First-principles data

| Crystal | Space group | Case | Functional | Remark | Result |
|---|---|---|---|---|---|
| a-Al2O3 functionalized with OH at 7.2 groups/nm² | - | F atom (bonded to Al of the surface; accepting an H bond from O; one of 2 alike) of reacted ClF3 (split into ClFO (with O from the slab, with no bond to the surface) and 2 × F (on Al)), coverage 0.90 per nm² | HSE06 ΔSCF on r2SCAN+rVV10 geometries | not checked against measurements; one small patch, and a learned potential made the glass; the surface is metastable, as it has a lower form; other products may be lower | F 1s CLS relative to gas-phase ClF3 (F bonded to Cl, averaged over 3 atoms) -4.27 eV |
| bare La2O3(0001) in its hexagonal polymorph | - | ordered monolayer of the alcohol C10H5F17O (R-OH → RO* + H*, R = 1H,1H,2H,2H-perfluorodecyl, H* on a surface anion), 3.74 molecules per nm², 2 per cell | rev-vdW-DF2 | not checked against measurements; includes a rearrangement of the surface | energy of reaction per attached molecule starting from the unfunctionalised substrate and the gas (negative if downhill) -1.81 eV; areal reaction energy ΔE/A (uncoated surface and gas as reference, ΔE < 0 favorable) -6.8 eV/nm² |
| SiO2 (amorphous, OH surface density 4.1/nm²) | - | etch step (*O)3SiF + Cl2(g) → (*O)2SiClF + *OCl (Cl2 breaking the Si-O back bond), at the Si that starts bonded to F at 1.59, O at 1.60, O at 1.63 and O at 1.63 Å, whose 1.63 Å bond breaks, 1.45 nm² cell | transition-state theory on r2SCAN+rVV10 | this method missed its lab check on barriers; a lower path may exist; a spin crossing wasn't calculated; its electronic state is in doubt; one patch of a glass that a learned potential made; one site of one small amorphous model; the reference surface relaxed to a lower form; the surface is metastable, as it has a lower form | log10(r/s⁻¹) for barrier crossing per vacant site from the gas at 1 Torr and 25 °C -41.2; log10(r/s⁻¹) for barrier crossing per vacant site from the gas at 1 Torr and 250 °C -22.2; log10(r/s⁻¹) for barrier crossing per vacant site from the gas at 1 Torr and 600 °C -11.9; log10 of the forward rate constant (s⁻¹) at 25 °C, starting from the adsorbed reactant -38.2; log10 of the forward rate constant (s⁻¹) at 250 °C, starting from the adsorbed reactant -16.3; log10 of the forward rate constant (s⁻¹) at 600 °C, starting from the adsorbed reactant -4.7 |
| RhCl3(a) → RhCl2(a) + Cl(a) on the Rh(111) surface with a preadsorbed boron density of 23.8 atoms/nm² | - | 1.01 nm² cell | RPBE//rev-vdW-DF2 | the layer has a lower arrangement that the search missed; the saddle has no imaginary mode on a rigid slab; the surface itself rearranges; counts from the reactant's rearranged layer; the saddle is mainly another motion than the bond's breaking | transition-state energy relative to the gas-phase reactant -4.24 eV |
| the reaction MoOCl4* → MoCl4* + O* on Mo(110) precovered with 5.3 CO per nm² | - | 1.12 nm² cell | harmonic transition-state theory on r2SCAN+rVV10//rev-vdW-DF2 | the same calculation in rev-vdW-DF2 missed its lab check on clean surfaces' barriers; a pose with a barely broken bond is lower; an adsorbed state may be short-lived; it may split as it lands; the saddle has no imaginary mode on a rigid slab; the layer rearranges into a higher form than its reference, and a lower one may exist; may be too fast, as any rise to the separated fragments isn't counted; further bonds break past the saddle | log10 of the forward rate constant in s⁻¹ at 200 °C 12.0; log10 of the forward rate constant in s⁻¹ at 300 °C 12.0; log10 of the forward rate constant in s⁻¹ at 400 °C 12.1 |
| zinc-blende ZnS | F-43m | interstitial Mn | hybrid DFT (HSE06) | a lower state may be missing; less sure for a partly filled d or f shell; the host's gap may be too narrow; this method missed its lab check | (2+/+) double donor level above the valence band 2.32 eV; (2+/+) double donor level below the conduction band 1.06 eV |
| Sn at the coincidence interface of Ir(111) with N-terminated TiN(111) | - | one solute atom per 1.02 nm², matched at 16:13 surface cells, rotated by 13.9°, TiN strained by 0.8% and 0.8% | RPBE | the same calculation in r2SCAN missed its lab check; an idealized interface, with no sites tried inside the TiN | Rice-Wang strengthening energy per solute atom (positive = strengthening, negative = embrittling), solute remaining on the TiN surface -0.63 eV |
| V_N carrying 2 extra F atoms near the SiO2 interface with the polar faces of Al0.25Ga0.75N | - | 1.3 Å into the Al0.25Ga0.75N from interface 1, the metal face, (0001), of Al0.25Ga0.75N against SiO2 | DFT (r2SCAN) | one site in one model; shallow levels aren't counted; includes a wider rearrangement of the stack; the defect moves or rebonds away from this site; its depth differs with its charge | stable charge state at the VBM of Al0.25Ga0.75N 1 e; stable charge state at the CBM of Al0.25Ga0.75N -1 e |
| Cl at the Σ9 (221)[1-10] symmetric tilt grain boundary in bcc W | - | substituting for W 1.3 Å from the boundary plane, one solute atom per 0.90 nm² | DFT (r2SCAN) | this method missed its lab check; the solute relaxes over 1 Å off that site | energy of the segregated solute minus that of the solute on a substitutional site in bulk W -3.01 eV |
| H-terminated Si(110) (one H per surface Si atom) | - | etch step (*Si)(*SiH)2Si(OH) + HF(g) → (*SiH)2SiF(OH) + *SiH (HF breaking the Si-Si back bond), 1.25 nm² cell | HSE06-D3(BJ)//r2SCAN+rVV10 with a CCSD(T) cluster correction | not checked against measurements | adsorption energy ΔE_ads of the unreacted species (more negative = more strongly bound) -0.39 eV; product energy relative to the separated reactants -0.89 eV |
| amorphous oxide of In and Ga in the atomic ratio 1:5 | - | O atom (bonded to 3 Ga; to 2 Ga without the defect; 3.50 Å from the defect) at an O vacancy holding one H (charge -1; as H on metal; the missing O was bonded to 3 Ga; nearest metals Ga at 1.4 Å, Ga at 1.9 Å, Ga at 2.0 Å, Ga at 3.2 Å and Ga at 3.5 Å) | DFT (r2SCAN) | not checked against measurements; a learned potential made the glass; metals trap two of the electrons, and in HSE06 such forms are almost never as stable as charge +1; without the cell's charged background, about 0.2 eV higher per unit of positive charge; with the core hole its sign may differ | O 1s binding energy shift in the initial-state approximation, relative to the O mean in the pristine film -0.26 eV; initial-state ΔBE(O 1s) vs. the same atom without the defect 0.14 eV |
| beta-Ga2O3 | - | nearest-neighbor H_i–O_i pair, net spin 1 μB at charge 0 and 0 μB at charge -1, in a metastable form at charge 0 | DD-r2SCAN | one charge is never the lowest (negative U); such values missed their lab check | relaxation energy in charge state 0, from the equilibrium geometry of charge state -1 1.67 eV; Huang–Rhys S of the final charge state 0 after a vertical transition at the geometry of charge state -1 59; effective phonon energy at charge 0, 0/-1 configuration coordinate 25 meV; relaxation energy in charge state -1, from the equilibrium geometry of charge state 0 2.54 eV; Huang–Rhys S of the final charge state -1 after a vertical transition at the geometry of charge state 0 64; effective phonon energy at charge -1, 0/-1 configuration coordinate 37 meV |
| amorphous In-Ga-Zn-O (In:Ga:Zn = 5:1:6) | - | Zn atom (bonded to 3 O; to 4 O without the defect; 3.77 Å from the defect) at interstitial H (charge -1; as a hydroxyl; nearest metals Zn at 2.3 Å, In at 2.5 Å, Ga at 2.8 Å, In at 3.0 Å and Zn at 3.2 Å) | HSE06 on r2SCAN geometries | such values missed their lab check; a learned potential made the glass; it may ionize in a larger cell; metals trap two of the electrons, and in HSE06 such forms are almost never as stable as charge +1; includes a lasting rearrangement of the glass | ⁶⁷Zn quadrupole coupling C_Q (eQV_zz/h) 16.5 MHz |
| N_O + H near the interface of amorphous HfO2 on amorphous In3GaZn2O8 | - | 2.6 Å into the amorphous In3GaZn2O8 from interface 1 | hybrid DFT (HSE06) | one site in one model; the passivant doesn't stay bonded at the defect | total spin magnetisation in charge state +6 0.00 Bohr magnetons |
| monoclinic HfO2 | P21/c | N on O's site next to interstitial Cu, charge -1, spin 1/2, on the O site with 4 Hf at a mean 2.20 Å, about C1 symmetry, nucleus: Cu with 3 O at 1.97 to 2.24 Å, 1 N at 2.11 Å and 6 Hf at 2.63 to 2.82 Å, part of the defect and with the most spin | r2SCAN on HSE06 geometries | transition-metal guests' couplings missed their lab check; this charge is never the stable one | copper-63 isotropic hyperfine parameter 1762 MHz; anisotropic part (A∥ − A_iso)/2 of the ⁶³Cu hyperfine interaction 47.0 MHz |
| wurtzite GaN (0001) slab model (space group P63mc, 6 cation layers, no substrate) | - | 2×2 cell, with 1 × (Cl⁻ added on the positive face and H⁺ added on the negative face) per 35 Å² cell | r2SCAN+rVV10 | not checked against measurements; without spin, though a triplet is lower in r2SCAN+rVV10; it may have no barrier to the lower form; only metastable | ⟨dM–N⟩ for μ_3-N at the negative polar surface 1.87 Å; ⟨q_Bader⟩ of N bound to 3 cations at the P− face -1.45 e; average M–NH distance for NH bridging 3 metal centers on the P− side 1.95 Å; mean atoms-in-molecules (AIM) charge of NH shared by 3 cations on the negatively poled face -1.06 e |